First-principles data

| crystal | symmetry | system | method | remark | me* [m_0] |
|---|---|---|---|---|---|
| ScBN2 | R3m | - | r2SCAN+SOC | - | 1.39 |
| In2BAlN4 | Pm | - | DFT-LDA | - | 0.16 |
| GeHf3O8 | Immm | - | WC | - | 0.49 |
| LaScHf2O7 | C2 | - | RPBE | - | 0.56 |
| BaNb2Bi2O11 | R-3m | - | DFT (PBEsol) | - | 0.34 |
| LaTaO4 | P-4m2 | - | r2SCAN meta-GGA | - | 0.85 |
| sulvanite-type Cu3TaSe4 | - | under uniaxial strain of +2.4% in the [111] direction, other dimensions fixed | DFT (PBEsol) | - | 1.07 |
| MnWO4 | P2/c | (100)-plane biaxial strain: +1.5% | r2SCAN+rVV10 | doubtful | 2.22 |
| cubic CsPbBr3 | Pm-3m | - | r2SCAN+D3(BJ) | - | 0.22 |
| LiBaBi | P-62m | - | PBE+D3 | - | 0.17 |
| In4Al3P3As4 | R3m | under biaxial strain of +1% in the (0001) plane, other dimensions fixed | DFT (PBEsol) | - | 0.05 |
| Cs6OCl4 | R-3c | constrained to the Cs6OBr4 lattice | DFT (PBEsol) | - | 0.41 |